Simulation summary

Compound  Space group  Method  Remark  ΔHf [eV atom⁻¹]
HgZnTe2  P3m1  PBEsol  -  -0.2
CuPt-ordered GaAs0.5Sb0.5  -  r2SCAN  doubtful: it includes the strain energy of another functional's geometry  -0.3
HfSSe  P3m1  PET-OMat-S+D3(BJ) (machine-learned potential)  -  -1.5
HfVSi  P4/nmm  r2SCAN+rVV10  doubtful: it includes the strain energy of another functional's geometry  -0.8